{"compound": "reaction Ru(tmm)(CO)3(g) + 6 Al(C2H5)3(g) → RuAl6(s) + CH3C(CH2)CH3(g) + 10 C2H4(g) + 8 C2H6(g) + 3 CO(g)", "system": "tmm: trimethylenemethane", "method": "r2SCAN+rVV10//rev-vdW-DF2", "remark": "this method missed its lab check, putting depositions too far uphill", "electronic reaction energy [eV]": 2.29, "reaction free energy with each gas at 1 bar (200 °C) [eV]": -7.45, "reaction free energy with each gas at 1 bar (300 °C) [eV]": -9.34, "reaction free energy with each gas at 1 bar (400 °C) [eV]": -11.18}
{"compound": "TiI4(g) + 4/3 Si3H8(g) → TiSi2(s) + 2 SiI2(g) + 16/3 H2(g)", "method": "optB88-vdW//rev-vdW-DF2", "remark": "this method missed its lab check, putting depositions too far uphill", "electronic reaction energy [eV]": 2.54, "reaction free energy with each gas at 1 bar (200 °C) [eV]": -0.40, "reaction free energy with each gas at 1 bar (300 °C) [eV]": -0.95, "reaction free energy with each gas at 1 bar (400 °C) [eV]": -1.51}
{"compound": "the reaction MoCp(CO)2(NO)(g) + 17/18 O3(g) → Mo(s) + 5/6 CpH(g) + 2 CO2(g) + 5/6 CO(g) + NO(g)", "method": "RPBE//rev-vdW-DF2", "remark": "this method missed its lab check, putting depositions too far uphill", "electronic reaction energy [eV]": -4.76, "reaction free energy with each gas at 1 bar (200 °C) [eV]": -6.63, "reaction free energy with each gas at 1 bar (300 °C) [eV]": -7.00, "reaction free energy with each gas at 1 bar (400 °C) [eV]": -7.37}
{"compound": "the reaction 3/2 RuSi(s) + Ru(tmm)(CO)3(g) → 3/2 SiO2(s) + 5/2 Ru(s) + 11/2 C(s) + 3/2 CH4(g)", "system": "tmm: trimethylenemethane", "method": "r2SCAN+rVV10//rev-vdW-DF2", "remark": "this method missed its lab check, putting depositions too far uphill", "electronic reaction energy [eV]": -9.46, "reaction free energy with each gas at 1 bar (200 °C) [eV]": -8.97, "reaction free energy with each gas at 1 bar (300 °C) [eV]": -8.88, "reaction free energy with each gas at 1 bar (400 °C) [eV]": -8.77}
{"compound": "reaction Ir(EtCp)(chd)(g) + 69/2 O3(g) → Ir(s) + 13 CO2(g) + 69/2 O2(g) + 17/2 H2O(g)", "system": "chd: 1,3-cyclohexadiene", "method": "rev-vdW-DF2", "remark": "this method missed its lab check, putting depositions too far uphill", "electronic reaction energy [eV]": -117.37, "reaction free energy with each gas at 1 bar (200 °C) [eV]": -131.08, "reaction free energy with each gas at 1 bar (300 °C) [eV]": -134.06, "reaction free energy with each gas at 1 bar (400 °C) [eV]": -136.97}
{"compound": "reaction Rh(EtCp)(cod)(g) + 81/2 O3(g) → Rh(s) + 15 CO2(g) + 81/2 O2(g) + 21/2 H2O(g)", "system": "cod: 1,5-cyclooctadiene", "method": "RPBE//rev-vdW-DF2", "remark": "this method missed its lab check, putting depositions too far uphill", "electronic reaction energy [eV]": -142.63, "reaction free energy with each gas at 1 bar (200 °C) [eV]": -159.19, "reaction free energy with each gas at 1 bar (300 °C) [eV]": -162.79, "reaction free energy with each gas at 1 bar (400 °C) [eV]": -166.29}
{"compound": "reaction MoCl4(g) + 8 SiH3Cl(g) → MoSi2(s) + 6 SiCl2(g) + 12 H2(g)", "method": "rev-vdW-DF2", "remark": "this method missed its lab check, putting depositions too far uphill", "electronic reaction energy [eV]": 3.51, "reaction free energy with each gas at 1 bar (200 °C) [eV]": -2.21, "reaction free energy with each gas at 1 bar (300 °C) [eV]": -3.27, "reaction free energy with each gas at 1 bar (400 °C) [eV]": -4.33}
{"compound": "reaction Ru(EtCp)2(g) + 14 NH3(g) → Ru(s) + 14 HCN(g) + 23 H2(g)", "method": "r2SCAN+rVV10//rev-vdW-DF2", "remark": "this method missed its lab check, putting depositions too far uphill", "electronic reaction energy [eV]": 34.35, "reaction free energy with each gas at 1 bar (200 °C) [eV]": 14.82, "reaction free energy with each gas at 1 bar (300 °C) [eV]": 11.86, "reaction free energy with each gas at 1 bar (400 °C) [eV]": 8.84}
{"compound": "reaction Ti(N(CH3)2)2Cl2(g) + 7 AlH3(N(CH3)3)(g) → Al3Ti(s) + 2 AlH2(N(CH3)2)(g) + 2 AlH2Cl(g) + 7 N(CH3)3(g) + 13/2 H2(g)", "method": "RPBE//rev-vdW-DF2", "remark": "this method missed its lab check, putting depositions too far uphill", "electronic reaction energy [eV]": 1.08, "reaction free energy with each gas at 1 bar (200 °C) [eV]": -5.25, "reaction free energy with each gas at 1 bar (300 °C) [eV]": -6.44, "reaction free energy with each gas at 1 bar (400 °C) [eV]": -7.64}
{"compound": "reaction Co(Me-amd)2(g) + 4 SiH2I2(g) → CoSi2(s) + 2 CH3NC(CH3)NCH2(g) + 2 SiI4(g) + 5 H2(g)", "system": "Me-amd: N,N'-dimethylacetamidinate", "method": "optB88-vdW//rev-vdW-DF2", "remark": "this method missed its lab check, putting depositions too far uphill", "electronic reaction energy [eV]": 0.21, "reaction free energy with each gas at 1 bar (200 °C) [eV]": -2.04, "reaction free energy with each gas at 1 bar (300 °C) [eV]": -2.42, "reaction free energy with each gas at 1 bar (400 °C) [eV]": -2.81}
{"compound": "the reaction Ni(tmeda)Cl2(g) + 2 SiH2I2(g) → NiSi(s) + tmeda(g) + SiCl2(g) + 2 H2(g) + 2 I2(g)", "system": "tmeda: tetramethylethylenediamine", "method": "r2SCAN+rVV10//rev-vdW-DF2", "remark": "this method missed its lab check, putting depositions too far uphill", "electronic reaction energy [eV]": 3.35, "reaction free energy with each gas at 1 bar (200 °C) [eV]": 1.21, "reaction free energy with each gas at 1 bar (300 °C) [eV]": 0.82, "reaction free energy with each gas at 1 bar (400 °C) [eV]": 0.43}
{"compound": "reaction WCl6(g) + 5 SiH2Cl2(g) → WSi2(s) + 3 SiCl2(g) + 10 HCl(g)", "method": "r2SCAN+rVV10//rev-vdW-DF2", "remark": "this method missed its lab check, putting depositions too far uphill", "electronic reaction energy [eV]": 8.37, "reaction free energy with each gas at 1 bar (200 °C) [eV]": 3.45, "reaction free energy with each gas at 1 bar (300 °C) [eV]": 2.50, "reaction free energy with each gas at 1 bar (400 °C) [eV]": 1.55}
{"compound": "reaction Cu(P(CH3)3)(acac)(g) + 3 Al(CH3)3(g) → CuAl2(s) + Al(acac)(CH3)2(g) + P(CH3)3(g) + 7/16 CH2CCHCCH(g) + 77/16 CH4(g)", "system": "acac: acetylacetonate", "method": "RPBE//rev-vdW-DF2", "remark": "this method missed its lab check, putting depositions too far uphill", "electronic reaction energy [eV]": -3.16, "reaction free energy with each gas at 1 bar (200 °C) [eV]": -4.34, "reaction free energy with each gas at 1 bar (300 °C) [eV]": -4.58, "reaction free energy with each gas at 1 bar (400 °C) [eV]": -4.82}
{"compound": "reaction Ni(iPr-amd)2(g) + 2 SiH3CH3(g) → NiSi2(s) + 2 CH3CH(CH3)NCCH2(g) + 2 CH3CN(g) + 2 C2H2(g) + 9 H2(g)", "system": "iPr-amd: N,N'-diisopropylacetamidinate", "method": "rev-vdW-DF2", "remark": "this method missed its lab check, putting depositions too far uphill", "electronic reaction energy [eV]": 11.22, "reaction free energy with each gas at 1 bar (200 °C) [eV]": 1.33, "reaction free energy with each gas at 1 bar (300 °C) [eV]": -0.35, "reaction free energy with each gas at 1 bar (400 °C) [eV]": -2.05}
{"compound": "reaction 2/3 AlH3(N(CH3)3)(g) + 1/2 [CoCl2]2(g) → Co(s) + 2/3 AlCl3(g) + 2/3 N(CH3)3(g) + H2(g)", "method": "r2SCAN+rVV10//rev-vdW-DF2", "remark": "this method missed its lab check, putting depositions too far uphill", "electronic reaction energy [eV]": -2.26, "reaction free energy with each gas at 1 bar (200 °C) [eV]": -2.83, "reaction free energy with each gas at 1 bar (300 °C) [eV]": -2.94, "reaction free energy with each gas at 1 bar (400 °C) [eV]": -3.05}
{"compound": "reaction Ru(C6H6)(chd)(g) + AlCl3(g) + 1/2 H2(g) → RuAl(s) + 2 C6H6(g) + 3 HCl(g)", "system": "chd: 1,3-cyclohexadiene", "method": "RPBE//rev-vdW-DF2", "remark": "this method missed its lab check, putting depositions too far uphill", "electronic reaction energy [eV]": 0.29, "reaction free energy with each gas at 1 bar (200 °C) [eV]": -1.54, "reaction free energy with each gas at 1 bar (300 °C) [eV]": -1.88, "reaction free energy with each gas at 1 bar (400 °C) [eV]": -2.22}